First-principles data

Sr5Nb5O17 (space group Pnnm) was studied in r2SCAN, from the Fermi surface, where its average unscreened plasma frequency equals 1.41 eV.

InZr2N MAX phase was studied in r2SCAN, from the Fermi surface, where its average unscreened plasma frequency equals 3.70 eV.

TlHfTe2 (space group P-3m1) was studied in r2SCAN+rVV10, from the Fermi surface, where its average unscreened plasma frequency equals 3.76 eV.

Within r2SCAN+rVV10, from the Fermi surface, intermetallic Rh4In3Ga (space group Im-3m) is found to have an average unscreened plasma frequency of 4.88 eV.

Within r2SCAN, from the Fermi surface, the platinum germanide Pt5Ge (space group C2/m) is found to have an average unscreened plasma frequency of 3.06 eV.

Within r2SCAN, from the Fermi surface, the nickel gallium arsenide Ni6GaAs (space group P4/mmm) is found to have an average unscreened plasma frequency of 2.14 eV.

intermetallic Ti3Ag (space group P4/nmm) was studied in r2SCAN, from the Fermi surface, where its average unscreened plasma frequency equals 3.60 eV.

the iron aluminum silicide FeAlSi (space group P4mm) was studied in r2SCAN, from the Fermi surface, where its average unscreened plasma frequency equals 3.71 eV.